HfTiNbN3 [Imm2], (010) surface, 8.7 Å film
functional: DFT-PBE
density of states within about 0.2 eV of the Fermi level: 0.441 states/eV per atom

alpha-CdIn₂Se₄
functional: DFT (r2SCAN)
lattice constant a: 5.835 Å
lattice constant c: 6.031 Å
experimental value: a = 5.823 Å (298 K, a = c)

WMoSi4 [Cmmm]
functional: DFT-PBE
density of states within about 0.2 eV of the Fermi level: 0.084 states/eV per atom

orthorhombic Al₄TaTi (010) surface [Amm2], thickness t = 9.7 Å
functional: DFT-PBE
work function: 4.31 eV

CdCuAl4O8 [F-43m]
functional: WC
largest spin moment on one atom: 0.592 μB

monoclinic Hf₃S₄Se₂ [Cm]
functional: HSE06@PBE
theoretical band gap: 1.47 eV

triclinic AlIn₃Se₄ [P1], isolated sheet, 4L
functional: PBE0@PBE
theoretical smallest direct gap: 2.919 eV

Ti2HfCN2 [P3m1]
functional: vdW-DF-cx
remark: doubtful: it includes the strain energy of another functional's geometry
formation energy: -1.65 eV per atom

W2MoSi6 [Fmmm], neutral W vacancy, 27-atom cell, from the pure elements
functional: PET-OMAD-S (machine-learned potential)
formation energy: 3.48 eV

Pb5Sn2S4Se3 [C2]
functional: r²SCAN+rVV10
theoretical gap between filled and empty levels: 0.081 eV

Sr2CaO3 [P-3m1], under -2.4% of biaxial strain in the (0001) plane ({111} on the underlying cubic axes)
functional: r²SCAN0
theoretical widest gap near the Fermi level: 5.891 eV
theoretical gap between filled and empty levels: 5.891 eV

monoclinic GeN₂OSi [Cc]
functional: DFT-PBEsol
formation energy: -1.22 eV per atom

Ga₄SSeTe₂, isolated sheet
functional: DFT-PBE
mean distance to the nearest neighbour: 2.493 Å
height between the outermost atoms: 5.140 Å
lattice constant a: 3.945 Å
lattice constant b: 6.780 Å
mean distance from Ga to its 4 nearest neighbours: 2.543 Å

trigonal AlGa₂N₃ [P3m1], substitutional S on the N site (next to 3 Al and 1 Ga), substitution level 1/12
functional: DFT (r2SCAN)
remark: doubtful: it includes the strain energy of another functional's geometry
substitution energy: 2.75 eV

trigonal GaIn₂P₃ [P3m1], substitutional Pb on the In site (site 2 of 2), substitution level 1/8
functional: DFT (r2SCAN)
theoretical widest gap near the Fermi level: 0.461 eV
theoretical gap between filled and empty levels: 0.000 eV

trigonal Ge₄SiSn₃ [P3m1], neutral missing Ge atom (site 2 of 4), supercell size: 32 atoms, reference: pure elements
functional: SevenNet-l3i5 (machine-learned potential)
formation energy: 1.02 eV